Computed values

Crystal  Case  Method  Remark  Result
a-HfO2 with a surface OH coverage of 6.7 per nm²  reaction O-H* + Hf(NMe2)4 → O-Hf(NMe2)3* + HNMe2 (Hf(NMe2)4 = tetrakis(dimethylamido)hafnium) at a full inhibitor layer of FC6H4NH2 (bound by FC6H4NH2 + OH* → C6H5NF* + H2O; 3.3 per nm²), less one molecule per cell,, 1.19 nm² supercell, gas pressure 10 Pa  transition-state theory on optB88-vdW//r2SCAN+rVV10  not checked against measurements; one patch of a glass that a learned potential made; with estimated vibrations  E_a(from adsorbed state, 250 °C) in the Arrhenius rate law 0.64 eV; log10 of the surface reaction rate constant relative to the adsorbed state, k in s⁻¹, T = 250 °C 3.0; common logarithm of the rate coefficient for the reverse process (per second) at 250 °C 6.8; log10 γ (γ = reaction probability per collision) at 250 °C -3.6
bare TiN(100)  reaction Ru(acac)2(CO)2 → C12H13O6Ru* + H* (by C-H scission, with the H going to the surface's N; Ru(acac)2(CO)2 = bis(acetylacetonato)dicarbonylruthenium), 1.78 nm² cell, gas at 10 Pa  transition-state theory on r2SCAN+rVV10  this method missed its lab check on sticking probabilities; the adsorbed molecule has a nearly broken bond  E_a(from adsorbed state, 250 °C) in the Arrhenius rate law 1.30 eV; log10(ν / s⁻¹) of the reaction out of the adsorbed state at 250 °C 10.8; log10 of the surface reaction rate constant relative to the adsorbed state, k in s⁻¹, T = 250 °C -1.7; log10(forward TOF / s⁻¹) at 250 °C, without the back reaction -1.7
clean molybdenum (110) surface  reaction CoCp2 → C10H9Co* + H* (by C-H scission; CoCp2 = bis(cyclopentadienyl)cobalt), 1.12 nm² supercell, gas pressure 10 Pa  transition-state theory on rev-vdW-DF2//r2SCAN+rVV10  this method missed its lab check on sticking probabilities; crowded by its periodic images; the adsorbed molecule has a nearly broken bond  E_a(from adsorbed state, 250 °C) in the Arrhenius rate law 0.41 eV; log10 of the surface reaction rate constant relative to the adsorbed state, k in s⁻¹, T = 250 °C 9.2
amorphous SiO2 with a methylated surface, used as a model of SiOCH, having 2.8 Si-CH3 and 1.4 OH per square nanometer  reaction O-H* + Co(iPr-amd)2 → O-Co(iPr-amd)* + HiPr-amd (Co(iPr-amd)2 = bis(N,N'-diisopropylacetamidinato)cobalt), 1.45 nm² supercell, gas pressure 10 Pa  transition-state theory on optB88-vdW//r2SCAN+rVV10  r2SCAN+rVV10 missed its lab check on sticking probabilities; one patch of a glass that a learned potential made; the slab may have a lower form  E_a(from adsorbed state, 250 °C) in the Arrhenius rate law 0.16 eV; log10 of the surface reaction rate constant relative to the adsorbed state, k in s⁻¹, T = 250 °C 10.2; common logarithm of the rate coefficient for the reverse process (per second) at 250 °C 6.9; log10 γ (γ = reaction probability per collision) at 250 °C 0.0
amorphous Ta2O5 with 4.7 OH per nm², carrying the product of O-H* + Mo(NMe2)4 → O-Mo(NMe2)3* + HNMe2 (with further changes of bonds)  reaction Mo(NMe2)2(NMe2·H)* + H2 → MoH(NMe2)(NMe2·H)* + HNMe2, 1.27 nm² supercell, gas pressure 10 Pa  transition-state theory on ωB97M-V//r2SCAN+rVV10  not checked against measurements; one patch of a glass that a learned potential made; the precursor's own reaction is doubtful; the slab has a lower form  E_a(from adsorbed state, 250 °C) in the Arrhenius rate law 1.14 eV; log10 of the surface reaction rate constant relative to the adsorbed state, k in s⁻¹, T = 250 °C 0.1; common logarithm of the rate coefficient for the reverse process (per second) at 250 °C 2.9; E_a for desorption of the gaseous product (Arrhenius, 250 °C) 0.70 eV; base-10 logarithm of the product desorption rate constant in s⁻¹ at 250 °C 10.7; log10 γ (γ = reaction probability per collision) at 250 °C -12.8
clean copper (111) surface  reaction C4H3S* + H2 → thiophene + H* at a full inhibitor layer of thiophene (bound by thiophene → C4H3S* + ½ H2; 4.7 per nm²), 1.48 nm² supercell, gas pressure 10 Pa  transition-state theory on r2SCAN+rVV10  this method missed its lab check on layers' densities and losses  E_a(from adsorbed state, 250 °C) in the Arrhenius rate law 0.94 eV; log10(ν / s⁻¹) of the reaction out of the adsorbed state at 250 °C 9.8; log10 of the surface reaction rate constant relative to the adsorbed state, k in s⁻¹, T = 250 °C 0.8; common logarithm of the rate coefficient for the reverse process (per second) at 250 °C -2.6; E_a for desorption of the gaseous product (Arrhenius, 250 °C) 0.61 eV; log10 of the prefactor of desorption of the gaseous product in s⁻¹ at 250 °C 15.7
hydroxylated monoclinic ZrO2(-111), with 4.5 bridging OH per nm²  reaction O-H* + Ru(acac)3 → O-Ru(acac)2* + Hacac (Ru(acac)3 = tris(acetylacetonato)ruthenium), 1.33 nm² cell, gas at 10 Pa  transition-state theory on optB88-vdW//r2SCAN+rVV10  r2SCAN+rVV10 missed its lab check on sticking probabilities; a lower, reacted state exists; crowded by its periodic images  E_a(from adsorbed state, 250 °C) in the Arrhenius rate law 0.82 eV; log10 of the surface reaction rate constant relative to the adsorbed state, k in s⁻¹, T = 250 °C 4.4; common logarithm of the rate coefficient for the reverse process (per second) at 250 °C 4.0; log10 γ (γ = reaction probability per collision) at 250 °C -2.9
bare WC(0001), W termination  reaction RuCp2 → C10H9Ru* + H* (by C-H scission; RuCp2 = bis(cyclopentadienyl)ruthenium), 0.88 nm² supercell, gas pressure 10 Pa  transition-state theory on rev-vdW-DF2//r2SCAN+rVV10  this method missed its lab check on sticking probabilities; a lower, reacted state exists; the adsorbed molecule has a nearly broken bond; the saddle may be that of another motion  E_a(from adsorbed state, 250 °C) in the Arrhenius rate law 0.40 eV; log10 of the surface reaction rate constant relative to the adsorbed state, k in s⁻¹, T = 250 °C 9.1
bare cubic TaN(100), distorted  reaction MoCl5 → MoCl4* + Cl*, 1.54 nm² supercell, gas pressure 10 Pa  transition-state theory on r2SCAN+rVV10  this method missed its lab check on sticking probabilities; from a constrained structure, not a true saddle; includes a rearrangement of the surface; the ideal slab's distortion is peculiar to this cell; with estimated vibrations  E_a(from adsorbed state, 250 °C) in the Arrhenius rate law 0.91 eV; log10(ν / s⁻¹) of the reaction out of the adsorbed state at 250 °C 12.6; log10 of the surface reaction rate constant relative to the adsorbed state, k in s⁻¹, T = 250 °C 3.8
clean rhodium (111) surface  reaction Ru(EtCp)2 → C14H17Ru* + H* (by C-H scission; Ru(EtCp)2 = bis(ethylcyclopentadienyl)ruthenium) at a full inhibitor layer of butanethiol (bound by BuSH → C4H9S* + ½ H2; 7.0 per nm²), less one molecule per cell,, 0.99 nm² supercell, gas pressure 10 Pa  transition-state theory on r2SCAN+rVV10  not checked against measurements; a higher saddle may lie on the way; r2SCAN+rVV10's magnetism here may be an artefact; the reference layer relaxed to a lower form; with estimated vibrations  E_a(from adsorbed state, 250 °C) in the Arrhenius rate law 3.46 eV; log10(ν / s⁻¹) of the reaction out of the adsorbed state at 250 °C 13.0; log10 of the surface reaction rate constant relative to the adsorbed state, k in s⁻¹, T = 250 °C -20.3; common logarithm of the rate coefficient for the reverse process (per second) at 250 °C 9.6; log10 γ (γ = reaction probability per collision) at 250 °C -32.7
clean platinum (111) surface  reaction MoO2(acac)2 → C10H13MoO6* + H* (by C-H scission; MoO2(acac)2 = bis(acetylacetonato)dioxomolybdenum), 1.67 nm² supercell, gas pressure 10 Pa  transition-state theory on optB88-vdW//r2SCAN+rVV10  r2SCAN+rVV10 missed its lab check on sticking probabilities; its electronic state is in doubt  E_a(from adsorbed state, 250 °C) in the Arrhenius rate law 0.64 eV; log10 of the surface reaction rate constant relative to the adsorbed state, k in s⁻¹, T = 250 °C 9.2; common logarithm of the rate coefficient for the reverse process (per second) at 250 °C 3.0; log10 γ (γ = reaction probability per collision) at 250 °C 0.0
bare W(110)  reaction HfCl4 → HfCl3* + Cl* at a full inhibitor layer of bis(dimethylamino)dimethylsilane (bound by SiMe2(NMe2)2 → SiC4H12N* + C2H6N*; 1.3 per nm²), 1.48 nm² cell, gas at 10 Pa  transition-state theory on rev-vdW-DF2//r2SCAN+rVV10  not checked against measurements; from a constrained structure, not a true saddle; the inhibitors move aside, over an unknown barrier; the top may be a constrained point on the way into the layer; with estimated vibrations  E_a(from adsorbed state, 250 °C) in the Arrhenius rate law 0.24 eV; log10(forward TOF / s⁻¹) at 250 °C, without the back reaction -0.7
amorphous MoO3 with 4.1 OH per nm² (a model of molybdenum's native oxide)  reaction C4H9S* + H2 → BuSH + H* at a full inhibitor layer of butanethiol (bound by BuSH + OH* → C4H9S* + H2O; 4.1 per nm²), 1.46 nm² cell, gas at 10 Pa  transition-state theory on r2SCAN+rVV10  this method missed its lab check on layers' densities and losses; a lower path may exist; one patch of a glass that a learned potential made  E_a(from adsorbed state, 250 °C) in the Arrhenius rate law 1.35 eV; log10(ν / s⁻¹) of the reaction out of the adsorbed state at 250 °C 10.5; log10 of the surface reaction rate constant relative to the adsorbed state, k in s⁻¹, T = 250 °C -2.6; common logarithm of the rate coefficient for the reverse process (per second) at 250 °C 10.3; log10 γ (γ = reaction probability per collision) at 250 °C -15.6
clean ruthenium (0001) surface  reaction Ru(acac)3 → C15H20O6Ru* + H* (by C-H scission; Ru(acac)3 = tris(acetylacetonato)ruthenium) at a full inhibitor layer of aniline (bound by aniline → C6H6N* + ½ H2; 1.9 per nm²), 1.57 nm² supercell, gas pressure 10 Pa  transition-state theory on rev-vdW-DF2//r2SCAN+rVV10  not checked against measurements; from a constrained structure, not a true saddle; the top may be a constrained point on the way into the layer; with estimated vibrations  E_a(from adsorbed state, 250 °C) in the Arrhenius rate law 0.45 eV; log10 of the surface reaction rate constant relative to the adsorbed state, k in s⁻¹, T = 250 °C 7.7; common logarithm of the rate coefficient for the reverse process (per second) at 250 °C 5.5; log10 γ (γ = reaction probability per collision) at 250 °C -4.5
a-Al2O3 with a surface OH coverage of 7.2 per nm²  reaction O-[C8H11O2Si]* + MoCl5 → O-MoCl4* + [C8H11O2Si]Cl at a full inhibitor layer of trimethoxy(phenyl)silane (bound by SiPh(OMe)3 + H* → SiC8H11O2* + CH4O; 1.8 per nm²), 1.11 nm² supercell, gas pressure 10 Pa  transition-state theory on optB88-vdW//r2SCAN+rVV10  not checked against measurements; an unconfirmed saddle; one patch of a glass that a learned potential made; the slab has a lower form; with estimated vibrations  E_a(from adsorbed state, 400 °C) in the Arrhenius rate law 1.11 eV; log10 of the surface reaction rate constant relative to the adsorbed state, k in s⁻¹, T = 400 °C 5.2; log10 γ (γ = reaction probability per collision) at 400 °C -5.0
H/4H-SiC(0001) (one H on every first-layer Si)  reaction Si-H* + Hf(OtBu)4 → Si-Hf(OtBu)3* + tBuOH (Hf(OtBu)4 = tetrakis(tert-butoxo)hafnium), 1.56 nm² supercell, gas pressure 10 Pa  transition-state theory on rev-vdW-DF2//r2SCAN+rVV10  this method missed its lab check on sticking probabilities; from a constrained structure, not a true saddle; on the hexagonally stacked one of this polytype's two terraces; with estimated vibrations  E_a(from adsorbed state, 250 °C) in the Arrhenius rate law 2.24 eV; log10 of the surface reaction rate constant relative to the adsorbed state, k in s⁻¹, T = 250 °C -12.9; log10 γ (γ = reaction probability per collision) at 250 °C -26.3
ZnO(0001) (wurtzite, hydroxylated, bridging OH 5.6/nm²)  reaction MoO2Cl2 → MoO2Cl* + Cl* at a full inhibitor layer of (dimethylamino)trimethylsilane (bound by SiMe3(NMe2) + H* → SiC3H9* + C2H7N; 2.8 per nm²), 1.44 nm² supercell, gas pressure 10 Pa  transition-state theory on rev-vdW-DF2//r2SCAN+rVV10  not checked against measurements; from a constrained structure, not a true saddle; the polar slab has an unscreened field; the top may be a constrained point on the way into the layer; with estimated vibrations  E_a(from adsorbed state, 400 °C) in the Arrhenius rate law 0.82 eV; log10 of the surface reaction rate constant relative to the adsorbed state, k in s⁻¹, T = 400 °C 5.0; log10(forward TOF / s⁻¹) at 400 °C, without the back reaction -6.5
β-Si3N4(0001) slab with surface densities of 6.0 nm⁻² for Cl and 6.0 nm⁻² for NH  reaction HfCl4 → HfCl4 (which only trades Cl with the surface, and is left with no bond to it), 1.50 nm² supercell, gas pressure 10 Pa  transition-state theory on r2SCAN+rVV10  this method missed its lab check on sticking probabilities  E_a(from adsorbed state, 250 °C) in the Arrhenius rate law 1.65 eV; log10(ν / s⁻¹) of the reaction out of the adsorbed state at 250 °C 11.8; log10 of the surface reaction rate constant relative to the adsorbed state, k in s⁻¹, T = 250 °C -4.1; log10(forward TOF / s⁻¹) at 250 °C, without the back reaction -14.0
amorphous WO3 with 4.1 OH per nm² (a model of tungsten's native oxide), carrying the product of MoO2(acac)2 → MoO2(acac)* + acac*  reaction MoO2(acac)* + H2 → MoHO2* + Hacac, 1.46 nm² supercell, gas pressure 10 Pa  transition-state theory on HSE06-D3(BJ)//r2SCAN+rVV10  not checked against measurements; one patch of a glass that a learned potential made; the precursor's own reaction is doubtful  E_a(from adsorbed state, 250 °C) in the Arrhenius rate law 1.05 eV; log10 of the surface reaction rate constant relative to the adsorbed state, k in s⁻¹, T = 250 °C 0.0; common logarithm of the rate coefficient for the reverse process (per second) at 250 °C 11.3; log10 γ (γ = reaction probability per collision) at 250 °C -12.7
chlorine-passivated Si0.5Ge0.5(100)-(2×1) surface with a single Cl on every dimer atom  reaction SiCl4 → SiCl3* + Cl* (opening one of the surface's Si-Ge bonds), 1.22 nm² supercell, gas pressure 10 Pa  transition-state theory on HSE06-D3(BJ)//r2SCAN+rVV10  r2SCAN+rVV10 missed its lab check on sticking probabilities; one random arrangement of the alloy  E_a(from adsorbed state, 250 °C) in the Arrhenius rate law 3.10 eV; log10 of the surface reaction rate constant relative to the adsorbed state, k in s⁻¹, T = 250 °C -17.7; common logarithm of the rate coefficient for the reverse process (per second) at 250 °C -1.6; log10(forward TOF / s⁻¹) at 250 °C, without the back reaction -26.7
rutile SnO2(110) with 4.7 nm⁻² terminal OH and 4.7 nm⁻² bridging OH  reaction Ru(tmm)(CO)3 → Ru(tmm)(CO)2* + CO (Ru(tmm)(CO)3 = tricarbonyl(trimethylenemethane)ruthenium) at a full inhibitor layer of (dimethylamino)trimethylsilane (bound by SiMe3(NMe2) + H* → SiC3H9* + C2H7N; 2.3 per nm²), less one molecule per cell,, 1.29 nm² supercell, gas pressure 10 Pa  transition-state theory on rev-vdW-DF2//r2SCAN+rVV10  not checked against measurements; an unconfirmed saddle; sensitive to the slab's thickness; with estimated vibrations  E_a(from adsorbed state, 250 °C) in the Arrhenius rate law 1.73 eV; log10 of the surface reaction rate constant relative to the adsorbed state, k in s⁻¹, T = 250 °C -2.8; common logarithm of the rate coefficient for the reverse process (per second) at 250 °C 10.4; log10 γ (γ = reaction probability per collision) at 250 °C -15.8